DFT results

HSE06 gives Mg4Zn2Cd2TeSSe6 (space group Cm) (remark: doubtful: it includes the strain energy of another functional's geometry) an energy of mixing from Mg2ZnCdSSe3 and Mg2ZnCdTeSe3 in the Cm structure of 2.822 meV/atom.